Computed values

CaBaTe2S6 (space group R3) by r2SCAN => ρ 3.52 g/cm³, formation energy ΔEcp relative to the most competing phases 61 meV/atom, cohesion energy 3.60 eV atom⁻¹
Al2Pt2Si (space group P-3m1) by rev-vdW-DF2 => ρ 9.84 g/cm³, formation energy ΔEcp relative to the most competing phases 97 meV/atom, electronic density of states at the Fermi level N(EF) 0.23 per eV per atom
Sn2InCl5 (space group C2/m) by r2SCAN+rVV10 => ρ 3.84 g/cm³, formation energy ΔEcp relative to the most competing phases 75 meV/atom, cohesion energy 3.13 eV atom⁻¹
YPd2Be3 (space group Cmmm) by r2SCAN => ρ 6.64 g/cm³, formation energy ΔEcp relative to the most competing phases 13 meV/atom, electronic density of states at the Fermi level N(EF) 0.38 per eV per atom
NOClF2 (space group P21/m) by r2SCAN+D4 => ρ 2.13 g/cm³, formation energy ΔEcp relative to the most competing phases 5 meV/atom
AlGe3Si6 (space group I-4m2) by r2SCAN => ρ 3.22 g/cm³, formation energy ΔEcp relative to the most competing phases 46 meV/atom, cohesion energy 4.28 eV atom⁻¹, electronic density of states at the Fermi level N(EF) 0.10 per eV per atom
LiB6C (space group Amm2) by r2SCAN => ρ 2.29 g/cm³, formation energy ΔEcp relative to the most competing phases 78 meV/atom, cohesion energy 5.99 eV atom⁻¹
RbCl3 (space group Pa-3) by r2SCAN+rVV10 => ρ 2.55 g/cm³, formation energy ΔEcp relative to the most competing phases 24 meV/atom, cohesion energy 2.47 eV atom⁻¹
rock salt manganese(II) telluride by r2SCAN+rVV10 => ρ 6.23 g/cm³, cohesion energy 3.49 eV atom⁻¹; vs experiment: MnTe (P63/mmc): cohesive energy = 585 kJ/mol (heats of formation); MnTe (hexagonal, P63/mmc): density = 6 g/cm³ (298 K)
Cu2Sr2Se (space group R-3m) by r2SCAN => ρ 4.95 g/cm³, formation energy ΔEcp relative to the most competing phases 89 meV/atom, cohesion energy 3.68 eV atom⁻¹, electronic density of states at the Fermi level N(EF) 0.31 per eV per atom
Hf2Rb2O5 (space group C2/m) by r2SCAN => ρ 5.88 g/cm³, formation energy ΔEcp relative to the most competing phases 67 meV/atom, cohesion energy 6.17 eV atom⁻¹
2H-tungsten sulfoselenide by r2SCAN+D4 => ρ 8.40 g/cm³, formation energy ΔEcp relative to the most competing phases 7 meV/atom
As2Te3O11 (space group P-1) by r2SCAN+D4 => ρ 5.02 g/cm³, formation energy ΔEcp relative to the most competing phases -14 meV/atom
CoW2P3 (space group R-3m) by r2SCAN => ρ 10.49 g/cm³, cohesion energy 5.42 eV atom⁻¹, electronic density of states at the Fermi level N(EF) 0.436 per eV per atom
lithium tetrafluoroaurate (space group I4/mcm) by r2SCAN+rVV10 => ρ 6.48 g/cm³, formation energy ΔEcp relative to the most competing phases 45 meV/atom, cohesion energy 3.38 eV atom⁻¹
AgIn5Te8 (space group P-42m) by r2SCAN+rVV10 => ρ 5.78 g/cm³, formation energy ΔEcp relative to the most competing phases -9 meV/atom, cohesion energy 3.00 eV atom⁻¹